Computed values

A neutral germanium monovacancy in Ge1 Ni2 Si1 Sr2 (space group Pmm2) (24-atom cell, from the pure elements) was studied in BLYP (remark: doubtful: it includes the strain energy of another functional's geometry), where its defect formation energy equals 1.42 eV.
A neutral carbon monovacancy (site 2 of 3) in C5 Nb2 Ta3 (space group C2/m) (30-atom cell, from the pure elements) was studied in PBE (remark: doubtful: it includes the strain energy of another functional's geometry), where its defect formation energy equals 0.47 eV.
Within PET-OMat-S (machine-learned potential), a neutral gallium monovacancy (site 3 of 4) in As1 Ga4 Sb3 (space group R3m) (32-atom cell, from the pure elements) is found to have a defect formation energy of 1.81 eV.
A neutral lutetium monovacancy (7-fold site) in Al1 Lu1 O3 (space group Cm) (30-atom cell, from the pure elements) was studied in PBE, where its defect formation energy equals 11.73 eV.
Within r2SCAN+SOC, a neutral titanium monovacancy (site 2 of 2) in C1 Hf2 N4 Ti3 (space group R-3m) (40-atom cell, from the pure elements) (remark: doubtful: it includes the strain energy of another functional's geometry) is found to have a defect formation energy of 3.53 eV.
A neutral native zirconium interstitial in S3 Se5 Sn3 Zr1 (space group Pm) (24-atom cell, from the pure elements) was studied in PBE+D3(BJ), where its defect formation energy equals -2.76 eV.
A neutral Si vacancy in GeSiN2O (space group Cm) (30-atom cell, from the pure elements) was studied in SevenNet-l3i5+D3(BJ) (machine-learned potential), where its defect formation energy equals 12.75 eV.
A neutral indium antisite on the antimony site (next to 4 In) in As3 Ga2 In3 Sb2 (space group Cm) (30-atom cell, from the pure elements) was studied in MACE-MPA-0+D3(BJ) (machine-learned potential), where its defect formation energy equals 0.94 eV.
A neutral carbon monovacancy (next to 3 Cr and 3 Mo) in Al2 C2 Cr2 Mo1 Nb1 (space group P3m1) (32-atom cell, from the pure elements) was studied in PBEsol (remark: doubtful: it includes the strain energy of another functional's geometry), where its defect formation energy equals 0.90 eV.
A neutral silver antisite on the lithium site (4-fold site) in Ag1 Li1 Se1 (space group P21) (24-atom cell, from the pure elements) was studied in PBEsol, where its defect formation energy equals 1.84 eV.
A neutral phosphorus monovacancy (next to 1 Mo, 2 Ta and 3 W) in Mo1 P4 Ta2 W1 (space group Cm) (24-atom cell, from the pure elements) was studied in PBEsol, where its defect formation energy equals 3.75 eV.
Within r2SCAN, neutral helium at an interstitial site in K2 O3 Zr1 (space group Pnma) (24-atom cell, from the pure elements) is found to have a defect formation energy of 0.64 eV.
Within PET-OMat-S (machine-learned potential), a neutral tellurium monovacancy (next to 2 Al and 2 Cd) in Ag1 Al1 Cd2 Te4 (space group Pmm2) (32-atom cell, from the pure elements) is found to have a defect formation energy of 3.09 eV.
A neutral barium antisite on the zirconium site in Ba2 O6 Ti1 Zr1 (space group P4mm) (40-atom cell, from the pure elements) was studied in LDA (remark: doubtful), where its defect formation energy equals 10.16 eV.
A neutral Mg-on-Li antisite in LiMgAs (space group F-43m) (48-atom cell, from the pure elements) was studied in vdW-DF2 (remark: doubtful: it includes the strain energy of another functional's geometry), where its defect formation energy equals 2.22 eV.
A neutral Mo vacancy (site 1 of 4) in Mo4S7Se (space group P3m1) (48-atom cell, from the pure elements) was studied in SevenNet-0+D3(BJ) (machine-learned potential), where its defect formation energy equals 5.92 eV.
Within RPBE, a neutral antimony monovacancy (site 2 of 6) in Al2 Ga1 In3 Sb6 (space group Cm) (36-atom cell, from the pure elements) (remark: doubtful: it includes the strain energy of another functional's geometry) is found to have a defect formation energy of 1.76 eV.
Within PBEsol, a neutral lead monovacancy in Pb2 Se1 Te1 (space group R-3m) (28-atom cell, from the pure elements) (remark: doubtful) is found to have a defect formation energy of 1.86 eV.
Within LDA, a neutral tin monovacancy in S8 Sn3 Zr1 (space group R-3m) (24-atom cell, from the pure elements) (remark: doubtful: it includes the strain energy of another functional's geometry) is found to have a defect formation energy of 2.29 eV.
Within PBEsol, a neutral C-on-N antisite (next to 6 Hf) in CrHf2CN2 (space group P3m1) (24-atom cell, from the pure elements) is found to have a defect formation energy of 1.85 eV.
Neutral copper at an interstitial site in spinel ZnIn2O4 (space group Fd-3m) (28-atom cell, from the pure elements) was studied in PET-OMat-S (machine-learned potential), where its defect formation energy equals 2.65 eV.
Within LAK, a neutral silicon monovacancy in S1 Si1 Zr1 (space group P4/nmm) (24-atom cell, from the pure elements) (remark: doubtful: it includes the strain energy of another functional's geometry) is found to have a defect formation energy of 1.79 eV.
A neutral aluminum antisite on the nickel site in Al3 Ni1 Ru1 (space group I4mm) (25-atom cell, from the pure elements) was studied in MACE-MPA-0 (machine-learned potential), where its defect formation energy equals 1.59 eV.
Within revPBE, a neutral oxygen monovacancy in rutile TiO2 (24-atom cell, O-rich) (remark: doubtful: it includes the strain energy of another functional's geometry) is found to have a defect formation energy of 4.62 eV.